Computed values

Formula; Space group; Method; Bulk modulus [GPa]
PdIn2; I4/mcm; PET-OMat-S (machine-learned potential); 73
rhombohedral LuInB2O6; R-3; PBEsol; 160
monoclinic Ca2FeCo3Si2P2; C2; MACE-MPA-0 (machine-learned potential); 95
orthorhombic Sr2Au4ZnGaIn2; C222; PBEsol; 72